[LC-ωPBE-D3(BJ)/SMD//B3LYP-D4 with no outer waters] the aqueous equilibrium [Cu(C6H5N3)(H2O)2]⁺ + C6H5N3 ⇌ [Cu(C6H5N3)2(H2O)]⁺ + H2O, ligand, in any protonation state: benzotriazole (remark: the same calculation in ωB97M-V/SMD missed its lab check; the method's mean absolute error on like measurements is 10.4 log units): log10 of the stability constant at 25 °C = 3.1
[ωB97M-V/SMD//B3LYP-D4 with no outer waters] [Pb(H2O)6]²⁺(aq) + C10H12N2O8⁴⁻(aq) ⇌ [Pb(C10H12N2O8)]²⁻(aq) + 6 H2O, ligand, in any protonation state: ethylenediaminetetraacetate (remark: this method missed its lab check; the method's mean absolute error on like measurements is 9.3 log units): log10 of the stability constant at 25 °C = 40.1, standard free energy of reaction (ΔG°_r, 25 °C) = -229.0 kJ mol⁻¹